First-principles data

At the DFT (r2SCAN) level, W5Mo2 [I4/mmm] shows a computed band gap of 0.00 eV.
According to DFT (PBE), GaAl2BN4 [P3m1] has a computed band gap of 3.24 eV.